{"formula": "Sr2IrPtC2", "sg": "Pmmm", "xc": "MACE-MPA-0 (machine-learned potential)", "highest zone-center phonon frequency of the computed cell [cm-1]": 967.1}
{"formula": "YGaO2S", "sg": "P4mm", "xc": "r2SCAN meta-GGA", "highest zone-center phonon frequency of the computed cell [cm-1]": 658.1}
{"formula": "CrRu₃", "sg": "Pm3̄m, #221", "xc": "r2SCAN meta-GGA", "remark": "doubtful: the cells may be in different spin or electronic states, so their differences needn't come from the stated change", "highest zone-center phonon frequency of the computed cell [cm-1]": 257.0}
{"formula": "Hf₂S₄Br₃Cl", "sg": "P1, #1", "xc": "HSE06+D3", "highest zone-center phonon frequency of the computed cell [cm-1]": 572.7, "enthalpy of mixing ΔH_mix from the P1̄ end members HfS₂Br₂ and HfS₂Cl₂ [meV atom⁻¹]": 2.209}
{"formula": "Sr₂Zn₃CdGe₂Si₂", "sg": "C2, #5", "xc": "PET-OMAD-S (machine-learned potential)", "highest zone-center phonon frequency of the computed cell [cm-1]": 337.5}
{"formula": "molybdenum(III) iodide (MoI₃)", "sg": "C2/m, #12", "xc": "r2SCAN+rVV10", "highest zone-center phonon frequency of the computed cell [cm-1]": 209.5, "largest single-site spin moment (m_max) [Bohr magnetons]": 2.444}
{"formula": "MgCd₃In₂Bi₂", "sg": "Fmmm, #69", "xc": "SevenNet-0 (machine-learned potential)", "remark": "doubtful: it relaxed to a cell whose proportions differ from the given one's by over 8%", "highest zone-center phonon frequency of the computed cell [cm-1]": 134.8}
{"formula": "KRb3Sr4Bi3As", "sg": "I4mm", "xc": "r2SCAN meta-GGA", "highest zone-center phonon frequency of the computed cell [cm-1]": 151.7, "enthalpy of mixing ΔH_mix from the I4mm end members KRb₃Sr₄Bi₄ and KRb₃Sr₄As₄ [meV atom⁻¹]": 8.783}
{"formula": "zinc tungsten oxide (ZnWO₄)", "sg": "I4₁/a, #88", "xc": "r2SCAN meta-GGA", "highest zone-center phonon frequency of the computed cell [cm-1]": 899.6}
{"formula": "AgSnSb", "sg": "Ima2, #46", "xc": "PET-OMAD-S (machine-learned potential)", "highest zone-center phonon frequency of the computed cell [cm-1]": 157.0}
{"formula": "NiPbO₃", "sg": "R3̄, #148", "xc": "r2SCAN meta-GGA", "highest zone-center phonon frequency of the computed cell [cm-1]": 690.9}
{"formula": "CrReFeAl", "sg": "Pmmm, #47", "xc": "GGA-PBEsol", "highest zone-center phonon frequency of the computed cell [cm-1]": 431.2}
{"formula": "Sr₃CaO₄", "sg": "Pm3̄m, #221", "xc": "GGA-PBEsol", "highest zone-center phonon frequency of the computed cell [cm-1]": 336.4, "enthalpy of mixing ΔH_mix from the Fm3̄m end members SrO and CaO [meV atom⁻¹]": 34.47}
{"formula": "CrRu₂Si", "sg": "R3̄m, #166", "xc": "GGA-PBEsol", "highest zone-center phonon frequency of the computed cell [cm-1]": 334.1, "largest single-site spin moment (m_max) [Bohr magnetons]": 2.076}
{"formula": "ZnCdTe₂", "sg": "Cm, #8", "xc": "GGA-PBEsol", "highest zone-center phonon frequency of the computed cell [cm-1]": 179.3}
{"formula": "LiAg₃O₂", "sg": "Amm2, #38", "xc": "r2SCAN meta-GGA", "highest zone-center phonon frequency of the computed cell [cm-1]": 625.0}